An iridium-on-zirconium substitution in m-zirconium(IV) oxide (charge +2, spin 3/2, about C1 symmetry, nucleus: Zr with 7 O at 2.04 to 2.25 Å, 3.23 Å from the atom with the most spin) was studied in hybrid DFT (HSE06) (remark: hardly checked against measurements for such a metal; the isotropic part lacks core polarization), where its axial ⁹¹Zr hyperfine coupling b (A∥ = a + 2b) equals -1.03 MHz.
La on Zr's site next to W on Hf's site in HfZrO4 in Pc (polar orthorhombic phase, Hf and Zr in alternate (001) planes, charge 0, spin 1/2, about C1 symmetry, nucleus: Zr with 7 O at 2.03 to 2.26 Å, 3.46 Å from the atom with the most spin) was studied in r2SCAN on HSE06 geometries (remark: hardly checked against measurements for such a metal; the isotropic part lacks core polarization; in a test radical the isotropic part was over 25% off the all-electron value), where its axial ⁹¹Zr hyperfine coupling b (A∥ = a + 2b) equals -0.59 MHz.
A fluorine-on-oxygen substitution neighboring a lanthanum-on-zirconium substitution in ZrSiO4 (zirconium(IV) silicate) in I41/amd (charge +1, spin 1/2, about C1 symmetry, nucleus: Zr with 8 O at 2.05 to 2.31 Å, 2.11 Å from the atom with the most spin) was studied in DD-PBE0 on HSE06 geometries (remark: the defect's images may have set the spin's place; the isotropic part lacks core polarization), where its axial ⁹¹Zr hyperfine coupling b (A∥ = a + 2b) equals 0.47 MHz.